Computed values

[r2SCAN] Sn3ReS4Se4 (P3m1, #156), at 4 GPa: computed band gap = 0.00 eV
[PBE0] InGaAlSb3 (P3m1, #156), +1% biaxial strain in the (0001) plane: computed band gap = 0.00 eV